Calculated properties

Crystal  Symmetry  System  measured  Method  Remark  Work function [eV]
ordered Hf₀.₅Zr₀.₅STe  Pm, no. 6  sheet, 2 layers  -  DFT-LDA  -  5.0
ordered FeSe₀.₅Te₀.₅  P4mm, no. 99  sheet, 2 layers  -  rev-vdW-DF2  doubtful  4.4
CoSi2  P4/mmm  (110) surface, 9.5 Å film  CoSi2 (Fm-3m): work function = 4.4 eV  DFT (PBEsol)  -  4.8
PdNiGe2  Pmn21  (100) surface, 7.0 Å film  -  r2SCAN meta-GGA  -  4.6
rock-salt LuS  -  (001) face, 8.0 Å film  -  r2SCAN+D3(BJ)+SOC  -  2.3
CuO  P4₂/mmc, no. 131  (101) face, 7.7 Å film  CuO (C2/c): work function = 5.34 eV (photoelectric threshold of semiconductor, surface possibly not fully clean)  DFT (PBE)  -  5.4
NbSiC₂  R3m, no. 160  (112̄0) face, 4.8 Å film  -  DFT (PBEsol)  -  4.3
PdNi₂  Immm, no. 71  (100) face, 4.0 Å film  -  BLYP  -  3.9
Ta4NbC5  -  (100) film, about 9 Å thick ({211} on the underlying cubic axes), with Ti for the outermost Ta  -  DFT (PBEsol)  -  3.7
fcc Mg  -  (311) face, 8.1 Å film  Mg (P63/mmc): work function = 3.61 eV (contact potential difference)  r2SCAN+D4  -  3.7
NaTl  Pm-3m  (110) surface, 16.3 Å film  -  PBE+D3(BJ)  -  2.9
FeS  P4/nmm  sheet, 1 layer  -  PBE+D3(BJ)  -  4.8
IrCuAl₄  R3̄m, no. 166  (112̄0) face, 6.2 Å film  -  r2SCAN meta-GGA  -  4.5
δ′-NbN  P6₃/mmc, no. 194  (101̄0) face, 5.2 Å film  NbN (phase not stated): work function = 3.92 eV  DFT (PBEsol)  -  3.6
rock-salt SnSe  Fm3̄m, no. 225  (110) face, 6.3 Å film  SnSe (Pnma): work function = 3.9 eV  DFT (PBEsol)  -  4.1
PtNiGe₂  P2₁/m, no. 11  (010) face, 5.4 Å film  -  DFT (PBEsol)  -  4.7
LaOs₂Si₂  I4/mmm, no. 139  (100) face, 6.3 Å film  -  r2SCAN meta-GGA  -  4.1
MnP-type NiSi  Pnma, no. 62  (001) face, 11.1 Å film  NiSi (Pnma): work function = 4.82 eV  DFT (PBEsol)  -  4.5
Pt2Ni  -  (0001) film, about 13 Å thick ({111} on the underlying cubic axes), with Rh for the outermost Pt  -  DFT (PBEsol)  -  5.2
ordered PtGe₀.₅Si₀.₅  Pmc2₁, no. 26  (010) face, 12.1 Å film  -  WC  -  4.7
Zr₄CuHg  P4/mmm, no. 123  (101) face, 9.3 Å film  -  DFT (PBE)  -  3.3
Zr2PtNi  Amm2  (010) surface, 6.7 Å film  -  DFT (PBEsol)  -  3.6
TiSi  -  (010) film, about 9 Å thick  -  DFT (PBE)  -  3.9
CaLi₂  -  (10-10) film, about 11 Å thick, with Y for the outermost Ca  -  DFT (PBEsol)  -  3.1
Nb₅VN₃  Cm, no. 8  (010) face, 18.2 Å film  -  DFT (PBE)  -  3.8
TiTaNb₂C₄  P4mm, no. 99  (110) face, 11.1 Å film  -  r2SCAN meta-GGA  -  3.6
ZrTi4N5  I4/mmm  (110) surface, 4.3 Å film  -  DFT-LDA  -  3.0
PdAu  -  (110) film, about 10 Å thick ({100} on the underlying cubic axes)  -  DFT (PBEsol)  -  5.5
Mg₂AuCd  Fm3̄m, no. 225  (110) face, 7.1 Å film  -  DFT (PBEsol)  -  4.1
AgCu₂Sn  Cmcm, no. 63  (001) face, 11.0 Å film  -  DFT-LDA  -  4.8
PtAu  P6̄m2, no. 187  (112̄0) face, 12.5 Å film  -  DFT (PBE)  -  5.2
BaSi2  P6/mmm  (11-20) surface, 4.1 Å film  -  DFT (PBEsol)  -  3.3